Computed values

r2SCAN run on (012)-oriented Li₅Cu(PO₄)₂ surface in Pm, #6 finished: γ_surf = 0.6 J m⁻²
r2SCAN run on Bi₃W₂SbO₁₂ in P1, #1 finished: lightest principal electron mass = 0.73 mₑ, heaviest principal electron mass = 17.41 mₑ, energy separation to the next conduction band at the CBM = 0.93 eV, closest approach in energy of the next band to the lowest conduction band in the vicinity of the CBM = 0.83 eV, abs(Ec↑ − Ec↓) = 0.00 eV, mh* along the lightest direction = 2.19 mₑ
r2SCAN run on HfNbP in Pnma finished: mean atomic volume = 17 A^3/atom
PBE0 run on AlTa₂O₆ in P4₂/mnm, #136 finished: magnetization M = 0.0 Bohr magnetons per atom
r2SCAN+rVV10 run on Ge5Te6 in R-3m finished: G-modulus = 10 GPa, Young's modulus E = 29 GPa
r2SCAN+rVV10 run on (021)-oriented K₃SbO₄ surface in P2/c, #13 finished: γ_surf = 0.6 J m⁻²
r2SCAN with the gap of HSE06, with independent particles run on Ag₂InGaTe₄ in I4̄, #82 finished: largest principal refractive index at 1550 nm = 3.05
Meep, on r2SCAN run on Zr₆CN₃ in R3, #146, gap: HSE06, wavelength: 248, period: 100, width: 30, height: 210 finished: extinction ratio of the wire grid at 248 nm = 55.8 dB, WGP transmission T (λ = 248 nm) = 31 %